DFT results

HSE06 hybrid DFT gives cubic SnBaF6 [Fm-3m, #225] (+1.6% isotropic strain within the (111) plane) a lattice constant a of 9.137 Å, a density of 3.226 g/cm³, a mean distance to the nearest neighbour of 2.054 Å, a shortest distance from Sn to its first shell of neighbours of 1.977 Å, a longest distance from Sn to its first shell of neighbours of 1.977 Å and a strain normal to the (111) plane of -2.668 %.